Within r2SCAN, Nb₅TaSb₂ in P-4m2 is found to have an average Ta Bader charge of 0.27 e, an average Nb Bader charge of 0.40 e and an average Sb Bader charge of -1.12 e.